DFT results

the aqueous cleavage of the Si-O bond of Si(NH2)(OH)2-OSiH3 (a cluster model of silicon oxynitride) by H3PO4 (3 further explicit waters, etchant at 1 mol/L, an alternative to the lowest path found, associative path) was studied in LC-ωPBE-D3(BJ)/SMD//B3LYP-D4 (remark: this method missed its lab check; rough, as a constrained structure stands in for a saddle), where its effective activation Gibbs energy at 25 °C (maximum rise above the lowest preceding minimum, reactants included) equals 68.8 kJ/mol.
Within r²SCAN-D4/SMD//B3LYP-D4, the aqueous oxidation of the Ge-Si bond of GeH(SiH3)2-SiH3 (a cluster model of SiGe) by peracetic acid (3 further explicit waters, etchant at 1 mol/L, one-step oxidation) (remark: this method missed its lab check; the change with temperature is unreliable; ωB97M-V's barriers for Ge and SiGe are far above those from measured etch rates) is found to have a decadic logarithm of the Eyring–Polanyi rate per bond in s⁻¹ at 80 °C with etchant at 1 mol dm⁻³ of 1.5.
H loss from AlH(CH3)2* to give Al(CH3)2* and H* on the Al-terminated (110) facet of Al3Ti already carrying 10.0 Cl adatoms per nm² (1.4 nm² of surface per periodic cell) was studied in r²SCAN+rVV10//rev-vdW-DF2 (remark: the same calculation in rev-vdW-DF2 missed its lab check on clean surfaces' barriers; the layer has a lower arrangement that the search missed; the barrier may be far too high, as the path may not begin at the reactant's lowest pose; the saddle has no imaginary mode on a rigid slab; the surface itself rearranges; may include a further rebuilding of the surface; it binds differently on the clean surface), where its ΔEa,app (covered − clean), with gas-phase reference states equals 0.39 eV.
a single Cu adatom on Al(111) with Ir in a quarter of its top layer was studied in r²SCAN+rVV10 (remark: a lower site may have been missed; the added element's arrangement is assumed), where its shortest distance to an Al atom at the transition state of the lowest-barrier hop equals 2.32 Å, its vertical distance above the clean surface's outermost atom at the saddle of the minimum-barrier hop equals 1.56 Å and its absolute Hirshfeld spin moment of the adatom at the saddle point of the easiest hop equals 0.00 μ_B.
AlClF(ads) → AlF(ads) + Cl(ads) on Al-terminated D023-ZrAl3(110) was studied in r²SCAN+rVV10//rev-vdW-DF2 (remark: this method puts whole depositions too far uphill), where its reaction energy E_rxn, non-interacting separate adsorbates equals 0.21 eV.
Within r²SCAN+rVV10, the etch step *InCl + HCl(g) → *InCl-Cl + H (on 1 O) (HCl splitting its H-Cl bond; once the site has reacted with 1 HCl) on amorphous InGaZnO4 (bare surface) (initial bonds (Å) of one In at the site: O 1.96, O 2.01, O 2.13, O 2.22, cell area (nm²): 1.16) (remark: one patch of a glass that a learned potential made; the reference surface relaxed to a lower form; the saddle may be that of another motion; the site starts with other ligands than the equation's; charges from the smooth valence density) is found to have a total Bader charge Q of the gas-derived atoms in the TS structure of 0.05 e.
Within harmonic transition-state theory on RPBE//rev-vdW-DF2, H transfer from adsorbed CH3CHCH3 to the Ni/Si-terminated NiSi(010) surface (unit cell with b < a < c) to give CH3CCH3* and H* is found to have a base-10 logarithm of the forward reaction rate constant in s⁻¹ at 200 °C of 1.4, a base-10 logarithm of the forward reaction rate constant in s⁻¹ at 300 °C of 3.5, a base-10 logarithm of the forward reaction rate constant in s⁻¹ at 400 °C of 5.0 and a common logarithm of the rate constant of the back reaction in s⁻¹ per site, at 300 °C and unit coverages of 4.7.
Within HSE06-D3(BJ)//r²SCAN+rVV10, the ligand transfer F* + Al(CH3)3 → CH3* + AlF(CH3)2, which hands CH3 to a top Mg atom (originally bonded to 5 F; already with 1 CH3 in place of as many F) on MgF2(110) (1.58 nm² cell) (remark: not checked against measurements; the product has a lower form) is found to have a reaction energy ΔE = E(separated products) − E(separated reactants) of 2.00 eV.